Computed values

Formula, Symmetry, Case, Method, Remark, Result
gaseous Ga2(OtBu)6 in the saturated vapor over solid Ga2(OtBu)6, -, "molecular crystal, space group P-1, 1 formula unit per primitive cell, hypothetical packing copied from the In analogue, an ordered model of a disordered crystal", rev-vdW-DF2, "this method missed its lab check on differences between like compounds; melting and decomposition are ignored; this method overstates metal-organics' vapor pressures, on average over tenfold; this functional's sublimation energies depend on the pseudopotentials", mole fraction at the temperature giving a vapor pressure of 1 Torr 1
amorphous indium gallium oxide with an atomic In:Ga ratio of 1:1, -, "O atom (bonded to 3 In and 1 Ga; 3.25 Å from the defect) at interstitial H (charge +1; as a hydroxyl; nearest metals Ga at 2.4 Å, In at 2.7 Å, In at 2.8 Å, Ga at 3.1 Å and Ga at 3.3 Å)", r2SCAN meta-GGA, such values missed their lab check; a learned potential made the glass, ¹⁷O QCC (C_Q) 3.38 MHz; quadrupolar asymmetry 0.75
"m-HfO2 (110) slab in vacuum (P21/c, 5 cation layers)", -, before adsorption, PBEsol on r2SCAN+rVV10 geometries, not checked against measurements, surface energy γ (mean of both faces) 1.75 J/m²; total energy relative to the bulk m-phase (P21/c) 828.6 meV per cation; absolute vacuum-level difference between the two surfaces 0.05 eV
cubic CoSi2, "Fm-3m, #225", "free-standing (111) slab, 3.07 nm thick,, 30 atomic planes, both sides ending in Si 0.77 Å above the adjacent Co plane as cut, ordered H overlayer adsorbed on the upper side at 8.2 atoms nm⁻², current in the [10-1] direction at 300 K", PBEsol on rescaled r2SCAN geometries, not checked against measurements, "ballistic conductance per unit width 27.8 G₀/nm; Sharvin conductance per unit cross section G_Sh/A 0.701 ×10¹⁵ S/m²; ballistic G/A as a fraction of the bulk value 0.873; conductivity relative to bulk at the same constant relaxation time 0.715; G_bal/G_bal,clean along the same crystal direction 0.927"
"hydroxylated α-cristobalite SiO2(101) (single silanols, 4.9 OH/nm²)", -, "Cl atom (bonded to Mo; one of 4 alike) of intact adsorbed MoOCl4, adsorbed at a surface density of 0.61 × 10¹⁴ per cm²", r2SCAN+rVV10, -, Cl–Mo bond length 2.30 Å; Δz above the uppermost heavy atom of the adsorbate-free surface 1.3 Å
gaseous CoF2Cl, -, name: chlorodifluorocobalt, ωB97M-V//ωB97X-D3(BJ), -, Co 3d contribution to the hole orbital after ionisation without geometry relaxation 89 %; Co 4s contribution to the hole orbital after ionisation without geometry relaxation 6 %; root-mean-square radius of the orbital emptied on vertical ionisation 0.8 Å
clean (111) surface of copper, -, "Cl atom (bonded to 3 Cu of the surface) of the adsorbed product of the step MoO2Cl2 → MoO2Cl* + Cl*, adsorbed at a surface density of 1.14 × 10¹⁴ per cm²", PBEsol ΔSCF on r2SCAN+rVV10 geometries, not checked against measurements; the product may have lower forms, "Cl 2p3/2 BE shift (after adding the work function of the surface without adsorbates, reference: Cl attached to Mo in MoO2Cl2 vapor) -3.27 eV"
hydrogen-terminated 4H-SiC(0001) surface, -, "reaction CH3(g) + H* → CH4(g) (abstraction by a radical) at a surface Si atom, surface supercell of 0.98 nm²", r2SCAN+rVV10, -, Bader charge of the reacting Si atom at the transition state 2.70 e; Bader charge of the reacting H atom at the transition state -0.51 e; Bader charge of the reacting C atom at the transition state -0.11 e
aqueous [Fe(C6H4O2)(OH)(H2O)3] complex, -, "distorted octahedral, sextet, ligand bound by 2 phenolic O; ligand, in any protonation state: catecholate", B3LYP-D4/C-PCM with no outer waters, -, harmonic wavenumber of the highest-frequency mode 3831 cm⁻¹
zinc-blende InAs, F-43m, interstitial Ag, r2SCAN+rVV10 with HSE06 band edges + a hydrogenic model with r2SCAN's band mass, "a lower state may be missing; spin-orbit coupling matters here, and is left out; less sure for a partly filled d or f shell; this method missed its lab check", (1+/0) thermodynamic transition level above the valence band edge 0.42 eV; (1+/0) thermodynamic transition level below the conduction band edge 0.00 eV
P_S–V_S complex with both defects in the same S plane of free-standing monolayer 2H-WS2, -, -, HSE06 hybrid DFT, not checked against measurements, formation energy when neutral (from black P and α-S) 5.12 eV
reaction cyclo[CCH2CHCHCHCHCHCH]* → CH2CCHCHCHCHCHCH* on Al-terminated θ-CuAl2(001), -, -, harmonic transition-state theory on optB88-vdW//rev-vdW-DF2, the same calculation in rev-vdW-DF2 missed its lab check on barriers, log10 of the forward rate constant in s⁻¹ at 200 °C 0.3; log10 of the forward rate constant in s⁻¹ at 300 °C 2.6; log10 of the forward rate constant in s⁻¹ at 400 °C 4.2; log10(k_rev/s⁻¹) at 300 °C -4.6